Calculated properties

Formula  Space group  Functional  Result
SbP8  P-1, No. 2  r2SCAN+rVV10  magnetic moment per atom 0.00 μ_B/atom
Ag11Be2Al11Te24  C2  HSEsol  calculated density 5.43 g cm⁻³; energy relative to competing phases 18 meV/atom
Mg2Pt4Si(113)  P4/mmm, No. 123  DFT (r2SCAN)  surface energy σ 1.54 J/m²
Ti29N30  P-1, No. 2  DFT (r2SCAN)  ΔH_f -1.93 eV per atom
KCu4S3  P4/mmm  DFT (r2SCAN)  V/N 17.3 Å³ per atom
tetragonal tungsten monoboride(112)  -  RPBE  RPBE-calculated nitrogen adsorption energy ΔE_N* -0.52 eV
HgBe2Te3  Cmc21  r2SCAN+rVV10  magnetic moment per atom 0.00 μ_B/atom
Y5TaWO12  P-1, No. 2  DFT (r2SCAN)  bulk modulus 167 GPa